DFT results

Au4Ti (space group No. 12) by PET-MAD-S 1.6 (machine-learned potential) => structural energy difference relative to the I4/m form 52.97 meV per atom
Hg5CdS2Se4 (space group No. 1) by r2SCAN meta-GGA => volume per atom 28.3 Å³ per atom
Ni2Sc2Se7 (space group No. 227) by r2SCAN meta-GGA => E_form -0.92 eV per atom
V5TiC4 (space group No. 83) by DFT (PBEsol) => volume per atom 9.2 Å³ per atom
InAuS2 (space group No. 84), biaxial ε∥ = +1%, (001) plane by HSE06 hybrid DFT => length of lattice vector a 6.446 Å, lattice parameter c 6.769 Å, density 4.439 g/cm^3, mean nearest-neighbor separation 2.351 Å, minimum first-shell distance around S 2.299 Å, maximum distance from S to its first-shell neighbors 2.505 Å
Fe6IrSi (space group R-3m), on the lattice of Fe6IrGa by DFT (PBEsol) => bulk modulus K 188 GPa
Be7MgS5Se3 (space group No. 156) by r2SCAN+rVV10 => E_form -1.15 eV per atom
VMgI4 (space group No. 12), up-up-down spin configuration by TPSSh => maximum local spin moment 2.626 μB, E − E(FM start) 4.786 meV per V atom
CrV6Ge (space group No. 200), under uniaxial strain of +2.4% in the [001] direction by r2SCAN meta-GGA => volume per atom 13.2 Å³ per atom
HfRuRhIn (space group P-43m) by MACE-MPA-0 (machine-learned potential) => volume per atom 16.9 Å³ per atom
BaSrRh2O6 (space group P3m1) by r2SCAN meta-GGA => density 6.244 g/cm^3, mean nearest-neighbor separation 2.138 Å, length of lattice vector a 5.671 Å, lattice parameter c 5.030 Å, mean Rh-site bond distance (CN = 6) 2.004 Å
CaKSbCl6 (space group No. 149) by PET-OMat-S (machine-learned potential) => E_form -1.84 eV per atom